CdNbF6 (No. 225) was studied in LDA, where its shear modulus (Hill average) equals 24.15 GPa, its Young's modulus (Hill average) equals 66.96 GPa, its elastic constant C11 equals 229.5 GPa, its elastic constant C12 equals 32.88 GPa, its elastic constant C44 equals 4.03 GPa and its Poisson's ratio (Hill average) equals 0.387. Within PET-MAD-S 1.6 (machine-learned potential), HfV2C2 (No. 71) is found to have a shear modulus (Hill average) of 108.5 GPa, a Young's modulus (Hill average) of 270.3 GPa, a Poisson's ratio (Hill average) of 0.245, a longitudinal speed of sound in a polycrystal of 6.207 km/s, a transverse speed of sound in a polycrystal of 3.606 km/s and an elastic Debye temperature of 518.8 K. Within MACE-MPA-0 (machine-learned potential), TaCr2B4 (No. 71) is found to have a shear modulus (Hill average) of 197.2 GPa, a Young's modulus (Hill average) of 481.9 GPa, a Poisson's ratio (Hill average) of 0.222, a longitudinal speed of sound in a polycrystal of 7.884 km/s, a transverse speed of sound in a polycrystal of 4.712 km/s and an elastic Debye temperature of 752.9 K. BeZn3TeS3 (No. 38) was studied in PET-OMAD-S+D3(BJ) (machine-learned potential), where its shear modulus (Hill average) equals 34.87 GPa, its Young's modulus (Hill average) equals 90.71 GPa, its Poisson's ratio (Hill average) equals 0.300, its longitudinal speed of sound in a polycrystal equals 5.140 km/s, its transverse speed of sound in a polycrystal equals 2.745 km/s and its elastic Debye temperature equals 340.7 K.